Calculated properties

We ran r²SCAN on NbW4PtAl2 (Pm, No. 6) and found that its formation energy is -0.1 eV per atom. When Rh4NiPdZn6 (I4/mmm) is calculated with MACE-MPA-0 (machine-learned potential), the formation energy is -0.4 eV per atom. When wurtzite mercuric telluride is calculated with AM05, the formation energy is -0.2 eV per atom. Experiment gives HgTe (F-43m) a formation enthalpy of -7.6 kcal/mol (298 K). We ran GGA-PBEsol on Sn2SSe (P-4m2, No. 115) and found that its formation energy is -0.1 eV per atom. When NaBiPb2O6 (C2/m, No. 12) is calculated with HSE06, the formation energy is -0.9 eV per atom. When HfZr2TiO8 (I4/mmm, No. 139) is calculated with GGA-PBEsol, the formation energy is -3.3 eV per atom. We ran GGA-PBEsol on Y2ZnPtO6 (C2/m) and found that its formation energy is -2.3 eV per atom. We ran GGA-PBEsol on Cd2Si2SbPAs2 (C2, No. 5) and found that its formation energy is -0.1 eV per atom. When Ba2ZrSTe2Se (Immm) is calculated with r²SCAN, the formation energy is -2.0 eV per atom. We ran BEEF-vdW on IrNi3Pt6Al2 (P3m1, No. 156) and found that its formation energy is -0.2 eV per atom. When Cd2Al3GaTe8 (C2) is calculated with mBEEF (remark: doubtful: it includes the strain energy of another functional's geometry), the formation energy is -0.5 eV per atom. When WCu3 (Immm) is calculated with HSE06, the formation energy is 0.6 eV per atom.